a lone Ru adatom on the Ga-alloyed Co(0001) surface, with Ga in 25% of top-layer sites was studied in RPBE (remark: the added element's arrangement is assumed), where its d_TS(ad–Co), shortest, lowest-barrier hop equals 2.24 Å, its height h at the TS of the most favorable hop, above the top atom of the clean surface equals 1.43 Å, its Bader charge in the transition state (TS) of the easiest hop equals -0.18 e and its magnitude of the adatom's Hirshfeld magnetic moment (spin only) at the easiest hop's transition state equals 1.83 μ_B.